Simulation summary

| formula | space group | system | method | remark | result |
|---|---|---|---|---|---|
| bilayer of GaSe-type In2SSe (Se-In-In-S from the bottom) on GaSe-type In2SSe (S-In-In-Se from the bottom) midway between AbbA BaaB and AbbA CbbC stacking | - | sites lettered from the bottom, anions in capitals | rev-vdW-DF2 | not checked against measurements; sensitive to the choice of valence shells | energy relative to AbbA BaaB stacking 15.21 meV per unit cell; interlayer spacing d (between the facing atomic planes) 3.175 Å |
| the gas-phase reaction RuO4 + Si(OSiH3)3 → RuO3 + Si(O)(OSiH3)3 | - | second reactant: a molecular model of an E′ centre, which is a threefold Si with an unpaired electron; surface modeled: silica | ωB97X-D3(BJ) | the pair has a much lower bound form, so the molecule may stay on the site instead | molar reaction entropy ΔrS at T = 298 K and p = 1 bar 30.7 J/(mol K) |
| an NbOI2-type monolayer of TiOBr2 | - | relaxed from a polar start | r²SCAN | not checked against measurements | lattice constant along the metal-oxygen chain axis 3.772 Å; unit-cell length along the halogen-bridged direction 7.315 Å; thickness measured from the bottom atomic plane to the top atomic plane 3.63 Å; metal dimerization d_long − d_short across the halogen bridges 0.000 Å; 2D in-plane polarisation 205 pC/m; Z_eff per metal atom over its polar displacement 8.9 e |
| interstitial H near the interface of GeO2 on Ge(111) | - | 5.8 Å into the amorphous GeO2 from interface 1, bonded to 1 O at charge +1, bonded to 1 O at charge -1, Fermi level at the VBM of Ge, against H2 molecules | r²SCAN | one site in one model; includes a wider rearrangement of the stack; the H stays a proton, with its electrons on the stack's own atoms; not checked against measurements | formation energy (q = -1) 1.17 eV |
| cubic GaAs | - | boron at the gallium position adjacent to a hydrogen interstitial defect, charge 0, spin 1/2, about C3v symmetry, nucleus: As with 1 H at 2.02 Å and 3 Ga at 2.42 to 2.43 Å, with the most spin | PBEsol on HSE06 geometries | the isotropic part lacks core polarization; in a test radical the isotropic part was over 25% off the all-electron value | ⁷⁵As isotropic hfcc 184 MHz; b(⁷⁵As) (anisotropic hf term, A∥ = a + 2b) 175 MHz |
| OH-terminated α-cristobalite SiO₂(101) with 4.9 OH nm⁻² as single silanols | - | reaction O-GaEt2* + H2O2 → O-GaEt(OEt)* + H2O (oxidant's insertion; following O-H* + GaEt3 → O-GaEt2* + C2H6; the grafted Ga is bonded to one O and one OH of the surface), 1.63 nm² cell | rev-vdW-DF2//r²SCAN+rVV10 | not checked against measurements; a higher saddle may lie on the way; the saddle covers only a later part of the step | forward barrier relative to the initial state of the path 0.72 eV; transition-state energy relative to the separated reactants -3.51 eV; overall barrier for reaction and desorption, taken as the largest uphill energy difference from any earlier to any later state 0.78 eV |
| bare bixbyite In2O3(111) | - | N atom (bonded to 2 H and C, and to In of the surface; donating an H bond to O) of intact adsorbed aniline, coverage 0.56 per nm² | HSE06 ΔSCF on r²SCAN+rVV10 geometries | not checked against measurements | N 1s BE shift (ref. N bonded to 2 H and C in PhNH2 gas) 0.17 eV |
| gaseous SbCl3(SMe2) | - | name: trichloro(dimethyl sulfide)antimony | CCSD(T)//ωB97X-D3(BJ) | not checked against measurements | vertical IP 9.04 eV; IE_ad (cation made up of loosely associated fragments) 8.42 eV; EA_vert 0.23 eV; adiabatic electron affinity (AEA) 1.63 eV; VDE (anion) 3.38 eV |
| amorphous oxide with a metal composition of In:Ga:Zn = 2:1:3 | - | O atom (bonded to 2 In and 2 Zn; 3.63 Å from the defect) at an O vacancy holding two H (charge +2; as one H on metal and a hydroxyl; the missing O was bonded to 2 In and 2 Zn; nearest metals In at 2.1 Å, In at 2.2 Å, Zn at 2.6 Å, Zn at 3.1 Å and Zn at 3.2 Å) | r²SCAN | such values missed their lab check; a learned potential made the glass; the sign means little, as η is near 1 | ¹⁷O quadrupolar coupling constant C_Q -3.07 MHz; electric field gradient asymmetry parameter 0.90 |
| single interstitial Ag atom in a-Zr₂Al₂O₇ | - | charge -1, Fermi level at mid-gap, mean over cells' lowest sites | HSE06 on r²SCAN geometries | not checked against measurements; a learned potential made the glass; charge or spin leaves the guest in some cells | solution energy referenced to the isolated Ag atom 2.28 eV |
| bare Cu(111) surface | - | O atom (in CO; bonded to C) of the adsorbed product of the step CoCp(CO)2 → Co(C5H5)(CO)* + CO*, coverage 1.14 per nm² | r²SCAN on r²SCAN+rVV10 geometries | not fully relaxed in its magnetic state; the product may have lower forms | ground-state q_Bader(O) -1.11 e; Bader charge on O in the core-hole state, including the charge of the hole -0.74 e; core-hole-induced increase in the adsorbate's Bader electron count (overestimates CT) 1.02 |
| hexagonal TaN | P6̄2m | tungsten interstitial defect | RPBE on r²SCAN geometries | not checked against measurements; may not be converged with the cell's size | solution energy of W relative to bulk W 9.81 eV |
| Al(CH₃)₃F(a) → Al(CH₃)₂F(a) + CH₃(a) on the molybdenum (321) surface | - | - | harmonic transition-state theory on optB88-vdW//rev-vdW-DF2 | the same calculation in rev-vdW-DF2 missed its lab check on barriers; a bond is so stretched that an adsorbate may be little more than its pieces | 200 °C forward rate constant, log10(k/s⁻¹) 12.7; 300 °C forward rate constant, log10(k/s⁻¹) 12.8; 400 °C forward rate constant, log10(k/s⁻¹) 12.8 |
| Si vacancy with added H near the interface of Si₂N₂O on Si(001) | - | 3.5 Å into the Si from interface 1 | HSE06 | one site in one model; not checked against measurements | Eb (relative to H_i at 8.4 Å depth in Si, EF = EC of Si, positive if bound) 2.35 eV |
| pristine Cu₂O (111) facet | - | C atom (in C13H17HfO; bonded to 3 C and Hf; one of 2 alike) of reacted Hf(MeCp)2Me(OMe) (split into C13H17HfO (on O) and CH3 (on Cu)), coverage 0.81 per nm² | r²SCAN on r²SCAN+rVV10 geometries | another termination may be more stable; the surface is metastable, as it has a lower form; includes a rearrangement of the slab; other products may be lower | ground-state q_Bader(C) -0.14 e |
| orthorhombic TiSi₂ | Cmcm | He trapped at a vacancy of Ti, He next to 10 Si, including the vacancy's formation, He taken from He gas, removed Ti referred to the pure element | r²SCAN | not checked against measurements | dissolution energy neglecting zero-point vibrations 4.08 eV; E_sol (with ZPE) 4.17 eV |
| Si₃N₄(0001) (β phase, NH₂: 6.0 nm⁻², NH: 6.0 nm⁻²) | - | C atom (in C4H12N2Si; bonded to 2 H and N) of the adsorbed product of the step N-SiH(NMe2)2* + H → N-SiH(NMe2)(NMeCH2)* + H2 (earlier: SiH(NMe2)3 binds at N-H and loses NMe2 as HNMe2), coverage 0.67 per nm² | r²SCAN on r²SCAN+rVV10 geometries | the product may have lower forms | ground-state q_Bader(C) 0.32 e; local spin magnetic moment on C in the ground state 0.38 μB |
| lone Pd adatom at a step of Nb(110) whose edge runs along a close-packed row | - | - | transition-state theory on r²SCAN+rVV10 with PBEsol's prefactor | this method missed its lab check on barriers; the program warned about an electronic state; the slab's magnetism may be an artefact; the prefactor is assumed, and may be tenfold off | rate constant k(25 °C) per path for descent of the step by the exchange mechanism 0.19 s⁻¹; rate constant k(100 °C) per path for descent of the step by the exchange mechanism 73 s⁻¹; rate constant k(250 °C) per path for descent of the step by the exchange mechanism 66000 s⁻¹; rate constant k(400 °C) per path for descent of the step by the exchange mechanism 2.9e+06 s⁻¹ |
| Ge(110), H-capped at every top Ge atom, with Cl in place of 4.4 H per nm² | - | 1.36 nm² cell | r²SCAN+rVV10 | this method missed its lab check on level shifts | vacuum-referenced VBM of the slab's upper half -5.58 eV; conduction band minimum of the slab's upper half relative to vacuum -4.51 eV |
| gaseous OAc | - | name: the neutral radical of the acetato ligand | G0W0@ωB97X-D3(BJ)//ωB97X-D3(BJ) | not checked against measurements | binding energy of occupied level 1, counted from the highest, with levels of like energy grouped 11.4 eV; binding energy of occupied level 2, counted from the highest, with levels of like energy grouped 11.9 eV; binding energy of occupied level 3, counted from the highest, with levels of like energy grouped 12.5 eV; binding energy of occupied level 4, counted from the highest, with levels of like energy grouped 13.0 eV; binding energy of occupied level 5, counted from the highest, with levels of like energy grouped 14.8 eV; binding energy of occupied level 6, counted from the highest, with levels of like energy grouped 15.3 eV |
| P on Nb's site in amorphous NbN | - | mean over sites | r²SCAN | not checked against measurements; a learned potential made the glass | substitutional formation energy referenced to bulk P and bulk Nb 2.74 eV |
| amorphous InGaZnO₄ slab bearing 6.9 OH per square nanometer of surface | - | band of the O-H stretch of hydrogen-bonded OH bonded to Ga and In (one mode per cell) at the reacting site after the step O-MoO2Cl* + H2O → O-MoO2(OH)* + HCl (earlier: MoO2Cl2 binds at O-H and loses Cl as HCl), 1.2 nm² cell | r²SCAN+rVV10 | not checked against measurements; one small patch, and a learned potential made the glass; the product may have lower forms | IR intensity per cell from the dynamic dipole normal to the surface 35 km/mol |
| initially bare α-Al2O3(1-102), after adsorbing 8.2 HBr per nm² | - | 1.22 nm² cell | r²SCAN+rVV10 | a rebuilt layer, which a real surface needn't reach; from a provisional projection | mean H-O ICOHP for added H bonded to 1 O -8.72 eV; ⟨ICOBI⟩(H–O), added H, CN_O = 1 0.72 |
| rutile MgF₂ | P4₂/mnm | selenium at the fluorine position | G0W0@r²SCAN + r²SCAN relaxation energies | a charge may not be stable; an unsure finite-size correction; the carriers may be the host's own; the host's gap may be too narrow; not converged with the cell's size; not checked against measurements | (5+/4+) thermodynamic transition level above the valence band edge 1.85 eV |
| diamond cubic Si | - | substitutional aluminum atom adjacent to a substitutional platinum atom, in its lowest form at each charge | DD-r²SCAN | the spin is unsure | (0/−) thermodynamic transition level above the valence band edge 0.66 eV; pressure derivative of the (0/-1) level position above the valence-band maximum -7 meV/GPa; pressure coefficient of the (0/-1) transition level relative to the conduction band, as depth below the CBM -10 meV/GPa |
| pristine W(110) | - | band of the bend of CH bonded to two C and W (mixed with the C-C stretch of CH bonded to two C and W; the highest in wavenumber of 7 such; 3 modes per cell) at the reacting site after the step aniline → NHPh* + H* (aniline dissociates at a bond to H), 1.1 nm² cell | PBEsol | such values missed their lab check in r2SCAN+rVV10; the product may have lower forms | intensity-weighted band centre (harmonic) 1295 cm-1 |
| SiGe (F-43m) with V on 6.25% of the Ge sites (1.5×10²¹ cm⁻³) | - | ordered alloy, periodic array of neutral dopants, at the undoped r2SCAN lattice, no spin-orbit coupling | HSE06 on r²SCAN geometries | not checked against measurements; its carriers are neither clearly free nor bound; the valence band edge is ill-defined | calculated average energy of the spin-majority V d gap state, referenced to the valence-band maximum 1.08 eV; calculated bottom of the majority-spin V d level in the gap, above the valence band edge 1.08 eV; calculated top of the majority-spin V d level in the gap above the valence band edge 1.08 eV; electron filling of the spin-majority V d-derived gap level 0.0 %; percentage of the majority-spin V d level in the gap residing on V 44 % |
| monoclinic HfO2 | P21/c | Se on O's site, charge -1, spin 1/2, on the O site with 3 Hf at a mean 2.08 Å, about C1 symmetry, nucleus: Se with 4 Hf at 2.45 to 2.96 Å and 3 O at 2.66 to 2.78 Å, part of the defect, 2.47 Å from the atom with the most spin | DD-PBE0 on HSE06 geometries | - | local spin population from Voronoi analysis 0.011 electrons |
| wurtzite AlN | P6₃mc | lithium at the aluminum position adjacent to scandium at the aluminum position, charge -1, spin 1/2, about Cs symmetry, nucleus: Li with 4 N at 1.95 to 2.29 Å, part of the defect, 2.29 Å from the atom with the most spin | HSE06 | - | A(⁷Li) principal value (smallest in magnitude) -2.33 MHz; ⁷Li principal hyperfine coupling constant of intermediate magnitude -10.0 MHz; ⁷Li A-tensor eigenvalue with the largest absolute value -10.4 MHz |
| hydrogen-terminated InN(0001) surface | - | reaction AlCH3(g) + H* → AlH(CH3)* (insertion in a surface bond) at a surface In atom, H on three top atoms in four, 1.30 nm² cell | transition-state theory on RPBE//r²SCAN+rVV10 | not checked against measurements; a carrier lies partly on the slab's underside | lg(k/s⁻¹), adsorbed state → TS, at 400 °C 10.6; lg(k/s⁻¹), adsorbed state → TS, at 550 °C 11.2; lg(k/s⁻¹), adsorbed state → TS, at 700 °C 11.6 |
| pristine InAs (110) facet | - | surface In atom (bonded to 3 As, and to O of the adsorbate; 0.2 Å below the adsorbate-free surface's top heavy atom) beside the adsorbed product of the step H2O → OH* + H* (H2O dissociates at a bond to H), coverage 0.64 per nm² | r²SCAN ΔSCF on r²SCAN+rVV10 geometries | its lab check passed, but had no case like this; the product may have lower forms | In 3d5/2 binding energy shift relative to the substrate peak -0.27 eV; initial-state contribution to the substrate-referenced indium 3d5/2 binding-energy shift -0.64 eV; final-state contribution to the In 3d5/2 core-level shift relative to the substrate peak 0.37 eV |
| orthorhombic Si₂CN₄ | Aea2 | iron at the carbon position | DD-RSH-CAM | - | shortest Fe–N bond length, q = +2 1.76 Å; Δr(Fe) from the lattice site, q = +2 1.26 Å; shortest Fe–N bond length, q = +1 1.77 Å; Δr(Fe) from the lattice site, q = +1 1.10 Å; shortest Fe–N bond length, q = 0 1.72 Å; Δr(Fe) from the lattice site, q = 0 1.07 Å |